Simulation summary

DFT-r2SCAN gives a neutral Al interstitial in Ti2Al5 in I4/mmm (35-atom cell) an average DOS within approximately ±0.4 eV of the Fermi level of 0.598 states/eV per atom.
DFT-PBEsol predicts that the Ti-Co-Al compound Ti3Co2Al3 in #189 has an average DOS within approximately ±0.2 eV of the Fermi level of 0.499 states/eV per atom, a G_VRH of 79.68 GPa, a modulus of elasticity (Hill average) of 202.6 GPa, an elastic modulus C11 of 261.9 GPa, an elastic modulus C12 of 102.0 GPa and an elastic modulus C13 of 96.50 GPa.
DFT-PBEsol gives dizirconium carbide (Zr2C) in #166 an E_form of -0.69 eV atom⁻¹.
r2SCAN+D3(BJ) gives a free-standing 2D crystal of Pt2S2Se4Ta in #8 (2 layers) (remark: doubtful) an electron work function of 4.91 eV.
DFT-HSE06 gives iridium bismuth telluride (IrBiTe) in #198 a calculated energy gap of 0.98 eV.
DFT-r2SCAN gives the neutral point defect V_Zn (site 2 of 2) in magnesium cadmium zinc sulfide (Mg2CdZnS4) in #156 (48-atom cell, from the pure elements) (remark: doubtful: it includes the strain energy of another functional's geometry) a formation enthalpy of 4.68 eV.
HSEsol gives the Y-In-Ga-Al compound Y4InGa3Al8 in #139 an average DOS within approximately ±0.4 eV of the Fermi level of 0.283 states/eV per atom and an alloy formation enthalpy from the P4/mmm parent compounds YGaAl2 and YInAl2 of 3.030 meV per atom.
vdW-DF3-opt1 predicts that the neutral point defect Sc_i in AsScTe in #129 (24-atom cell) has an average DOS within approximately ±0.4 eV of the Fermi level of 0.193 states/eV per atom.
DFT-PBEsol predicts that InAu2Sb in Pmmn has a unit-cell parameter a of 4.383 angstrom, a cell length b of 5.517 angstrom, a length of lattice vector c of 7.426 angstrom, a theoretical density of 11.66 g/cc, a mean NN distance of 2.790 angstrom and a shortest interatomic contact of 2.734 angstrom.
DFT-PBEsol gives K3NbO2S2 in #42 an atomic volume of 26.5 Å³/atom.
DFT-PBEsol gives the point defect Pt_Ni (6-fold site) in barium calcium nickel germanide (BaCaNi4Ge2) in #187 (1 in 16) an average DOS within approximately ±0.4 eV of the Fermi level of 0.621 states/eV per atom.
DFT-r2SCAN predicts that the point defect Cu_Pd (site 1 of 3) in palladium nickel germanide (Pd3Ni5Ge4) in #6 (1 in 6) has an energy of substitution of 0.79 eV.